DFT results

[hybrid DFT (HSE06)] HfO2 [Pca21], V_O center, at the O site with 4 Hf neighbors (average distance 2.18 Å), spin moment 0 μB in the +2 charge state and 1 μB in the +1 charge state, with the +1 charge state in a metastable structure (remark: such values missed their lab check): emission width at 0 K (electron capture at charge +2) = 0.48 eV, emission width at 0 K (hole capture at charge +1) = 0.48 eV